DFT results

Task: estimate the LDA result for AgCu3Pt2 (P3m1).
Answer: theoretical band gap 0.00 eV